Calculated properties

With LDA, we obtain for Hf3ZrO8 (Pm) (remark: doubtful: it includes the strain energy of another functional's geometry) a mixing enthalpy with respect to Pnma HfO2 and Pnma ZrO2 of 0.948 meV per atom.

Calculations on ordered Hf0.5Zr0.5O2 (Pmn2_1) with rMS-RPBEl (remark: doubtful: it includes the strain energy of another functional's geometry) yield a mixing enthalpy with respect to Pnma HfO2 and Pnma ZrO2 of 1.272 meV per atom.